{"compound": "a free-standing (111) film of 6 cation layers cut from polar orthorhombic (Pca21) Hf0.5Zr0.5O2", "system": "polar axis c, Hf and Zr in alternate planes, 1×2 cell, with 2 × (OH⁻ added on the positive face and H⁺ added on the negative face), doped with 1 Si for Hf per 91 Å² cell, dopants in the outermost cation layer at the polarization's negative face", "method": "r2SCAN on r2SCAN+rVV10 geometries", "remark": "the same calculation in r2SCAN+rVV10 missed its lab check", "energy of segregation from the middle of the slab (negative if exothermic) [eV per Si]": -1.702}